We ran HSE06 hybrid DFT on Au₃CoFeNi (space group Pm) (remark: doubtful: it includes the strain energy of another functional's geometry) and found that its enthalpy of mixing ΔH_mix from the Amm2 end members FeCoNi₄ and FeCoAu₄ is 6.971 meV/atom.